First-principles data

crystal  case  theory  remark  result
the reaction AlClI* → AlCl* + I* on Al-terminated γ-TiAl(110)  -  harmonic transition-state theory on r²SCAN+rVV10//rev-vdW-DF2  the same calculation in rev-vdW-DF2 missed its lab check on barriers; the slab's lower magnetic state isn't used  200 °C forward rate constant, log10(k/s⁻¹) 10.2; 300 °C forward rate constant, log10(k/s⁻¹) 10.6; 400 °C forward rate constant, log10(k/s⁻¹) 10.9; log10 of the backward rate constant in site⁻¹ s⁻¹ at 300 °C and unit coverages 11.6
decomposition of adsorbed Si(CH3)2 to adsorbed SiCH3 and adsorbed CH3 on the Mo(110) surface  -  harmonic transition-state theory on r²SCAN+rVV10//rev-vdW-DF2  the same calculation in rev-vdW-DF2 missed its lab check on barriers  200 °C forward rate constant, log10(k/s⁻¹) 10.5; 300 °C forward rate constant, log10(k/s⁻¹) 10.9; 400 °C forward rate constant, log10(k/s⁻¹) 11.2; log10 of the backward rate constant in site⁻¹ s⁻¹ at 300 °C and unit coverages 1.9
the reaction Ir(C2H4)* → Ir* + C2H4* on Ir(111)  -  harmonic transition-state theory on rev-vdW-DF2  this method missed its lab check on barriers  200 °C forward rate constant, log10(k/s⁻¹) 0.6; 300 °C forward rate constant, log10(k/s⁻¹) 2.5; 400 °C forward rate constant, log10(k/s⁻¹) 3.9; log10 of the backward rate constant in site⁻¹ s⁻¹ at 300 °C and unit coverages 9.2
reaction MeCpH* → (MeCp)* + H* on Al/Sc-terminated Al3Sc(111)  MeCpH: 1-methylcyclopentadiene  harmonic transition-state theory on r²SCAN+rVV10//rev-vdW-DF2  the same calculation in rev-vdW-DF2 missed its lab check on barriers  200 °C forward rate constant, log10(k/s⁻¹) 11.1; 300 °C forward rate constant, log10(k/s⁻¹) 11.5; 400 °C forward rate constant, log10(k/s⁻¹) 11.7; log10 of the backward rate constant in site⁻¹ s⁻¹ at 300 °C and unit coverages 3.5; log10 of the reaction probability per gas-surface collision at 300 °C 0.0
cyclo[CH2CHCHCHCHCH]* decomposition to C6H6* and adsorbed atomic hydrogen on the (111) surface of rhodium  -  harmonic transition-state theory on optB88-vdW//rev-vdW-DF2  the same calculation in rev-vdW-DF2 missed its lab check on barriers  200 °C forward rate constant, log10(k/s⁻¹) 9.5; 300 °C forward rate constant, log10(k/s⁻¹) 10.1; 400 °C forward rate constant, log10(k/s⁻¹) 10.5; log10 of the backward rate constant in site⁻¹ s⁻¹ at 300 °C and unit coverages 4.6
reaction Ru(chd)* → Ru(cyclo[CH2CHCHCHCHCH])* + H* on Ru(10-11)  chd: 1,3-cyclohexadiene  harmonic transition-state theory on RPBE//rev-vdW-DF2  the barrier may be too low, as DFT didn't follow the whole path  200 °C forward rate constant, log10(k/s⁻¹) 11.5; 300 °C forward rate constant, log10(k/s⁻¹) 11.9; 400 °C forward rate constant, log10(k/s⁻¹) 12.2; log10 of the backward rate constant in site⁻¹ s⁻¹ at 300 °C and unit coverages 7.8
the reaction CH3CHCH* → CH3CCH* + H* on Co/Si-terminated CoSi2(110)  -  harmonic transition-state theory on optB88-vdW//rev-vdW-DF2  the same calculation in rev-vdW-DF2 missed its lab check on barriers  200 °C forward rate constant, log10(k/s⁻¹) 4.8; 300 °C forward rate constant, log10(k/s⁻¹) 6.1; 400 °C forward rate constant, log10(k/s⁻¹) 7.1; log10 of the backward rate constant in site⁻¹ s⁻¹ at 300 °C and unit coverages 7.2
CH3CH(CH)NC(CH3)NCH(CH2)CH3* dissociation to CH3CH(CH)NC(CH3)NCH(CH)CH3* + H* at the (0001) surface of cobalt  -  harmonic transition-state theory on RPBE//rev-vdW-DF2  -  200 °C forward rate constant, log10(k/s⁻¹) 9.4; 300 °C forward rate constant, log10(k/s⁻¹) 10.1; 400 °C forward rate constant, log10(k/s⁻¹) 10.6; log10 of the backward rate constant in site⁻¹ s⁻¹ at 300 °C and unit coverages 7.6
the reaction SiH2SiH2* → 2 SiH2* on Si-terminated TaSi2(10-12)  -  harmonic transition-state theory on rev-vdW-DF2  this method missed its lab check on barriers; an adsorbate has partly split  200 °C forward rate constant, log10(k/s⁻¹) 9.8; 300 °C forward rate constant, log10(k/s⁻¹) 10.3; 400 °C forward rate constant, log10(k/s⁻¹) 10.6
the reaction CH3N(C)CH2CN(CH3)CH3* → CH3N(C)CH2CN(CH2)CH3* + H* on Ni(111)  -  harmonic transition-state theory on RPBE//rev-vdW-DF2  -  200 °C forward rate constant, log10(k/s⁻¹) 4.8; 300 °C forward rate constant, log10(k/s⁻¹) 6.4; 400 °C forward rate constant, log10(k/s⁻¹) 7.4; log10 of the backward rate constant in site⁻¹ s⁻¹ at 300 °C and unit coverages 5.9
CH3C(CH2)N_ads → CH3C(CH)N_ads + H_ads on silicon-terminated Mo3Si(110)  -  harmonic transition-state theory on r²SCAN+rVV10//rev-vdW-DF2  the same calculation in rev-vdW-DF2 missed its lab check on barriers  200 °C forward rate constant, log10(k/s⁻¹) 4.2; 300 °C forward rate constant, log10(k/s⁻¹) 5.8; 400 °C forward rate constant, log10(k/s⁻¹) 6.9; log10 of the backward rate constant in site⁻¹ s⁻¹ at 300 °C and unit coverages 5.7
formation of Pt(CH2CHCH2)* and CH3CHCH2* from Pt(CH2CHCH2)2* and H* on the Si-terminated (011) facet of PtSi (unit cell with b < a < c)  -  harmonic transition-state theory on RPBE//rev-vdW-DF2  the saddle is only one stage's, and another may be higher; DFT didn't follow the whole path  log10 of the forward rate constant in s⁻¹ at 200 °C, per site at unit coverages -6.9; log10 of the forward rate constant in s⁻¹ at 300 °C, per site at unit coverages -3.5; log10 of the forward rate constant in s⁻¹ at 400 °C, per site at unit coverages -1.0; log10 of the backward rate constant in site⁻¹ s⁻¹ at 300 °C and unit coverages -4.4
reaction chd* → cyclo[CH2CHCHCHCHCH]* + H* on Si-terminated tetragonal MoSi2(112)  chd: 1,3-cyclohexadiene  harmonic transition-state theory on RPBE//rev-vdW-DF2  -  200 °C forward rate constant, log10(k/s⁻¹) 1.2; 300 °C forward rate constant, log10(k/s⁻¹) 3.5; 400 °C forward rate constant, log10(k/s⁻¹) 5.1; log10 of the backward rate constant in site⁻¹ s⁻¹ at 300 °C and unit coverages 4.2; log10 of the reaction probability per gas-surface collision at 300 °C -8.0
reaction Cu(CF3C(O)CC(CF3)O)(vtms)* → Cu(vtms)* + CF3C(O)CC(CF3)O* on Al-terminated θ-CuAl2(001)  vtms: vinyltrimethylsilane, SiC5H12  harmonic transition-state theory on RPBE//rev-vdW-DF2  -  200 °C forward rate constant, log10(k/s⁻¹) 6.4; 300 °C forward rate constant, log10(k/s⁻¹) 7.7; 400 °C forward rate constant, log10(k/s⁻¹) 8.6; log10 of the backward rate constant in site⁻¹ s⁻¹ at 300 °C and unit coverages -0.4
the reaction SiHBr3* → SiHBr2* + Br* on Si-terminated NbSi2(10-12)  -  harmonic transition-state theory on r²SCAN+rVV10//rev-vdW-DF2  the same calculation in rev-vdW-DF2 missed its lab check on barriers; a lower path, on which other bonds change too, may exist; further bonds break past the saddle  200 °C forward rate constant, log10(k/s⁻¹) 9.1; 300 °C forward rate constant, log10(k/s⁻¹) 9.6; 400 °C forward rate constant, log10(k/s⁻¹) 10.0; log10 of the backward rate constant in site⁻¹ s⁻¹ at 300 °C and unit coverages -1.8; log10 of the reaction probability per gas-surface collision at 300 °C -3.3
COH* dissociation to CO* + H* on the NiAl(110) surface exposing both Al and Ni  -  harmonic transition-state theory on optB88-vdW//rev-vdW-DF2  the same calculation in rev-vdW-DF2 missed its lab check on barriers  200 °C forward rate constant, log10(k/s⁻¹) 3.8; 300 °C forward rate constant, log10(k/s⁻¹) 5.4; 400 °C forward rate constant, log10(k/s⁻¹) 6.4; log10 of the backward rate constant in site⁻¹ s⁻¹ at 300 °C and unit coverages -5.5